polar orthorhombic ZrO2 (space group 29) with a cation-site Sn fraction of 6.25%, (001) film, +2% biaxial strain, one Zr30Sn2O64 SQS by r²SCAN+rVV10 (remark: not checked against measurements) => average low-frequency dielectric constant at constant strain 26.9, out-of-plane static relative permittivity of the film, strain-clamped 29.3, average high-frequency dielectric constant ε∞ 5.00, εaa(0) at fixed strain, a being the long axis 21.0, strain-clamped static dielectric constant εbb 30.5, static k value along the polar c axis at fixed strain 29.3